When a Si atom (bonded to 3 Cl and Si) of intact adsorbed Si2Cl6 on bare a-InGaZnO4 (coverage 0.86 per nm²) is calculated with r²SCAN on r²SCAN+rVV10 geometries (remark: one small patch, and a learned potential made the glass; at best metastable, as a reacted form is lower), the Bader atomic charge q(Si) in the electronic ground state is 1.66 e, the final-state Bader charge of Si, including the core-hole charge is 1.27 e and the increase in the adsorbate's Bader electron population with the core hole (an overestimate of the charge transfer) is 0.17.